[TASK] AgScSe2 [I-42d]: calculated band gap Eg = 2.4 eV
[vdW-DF2] NiSi2 [#225]: calculated band gap Eg = 0.0 eV
[DFT-PBEsol] ordered Si0.5Sn0.5 [#187], biaxially strained by -2% in the (0001) plane: calculated band gap Eg = 0.0 eV
[hybrid DFT (HSE06)] NiNbTa2 [#123]: calculated band gap Eg = 0.0 eV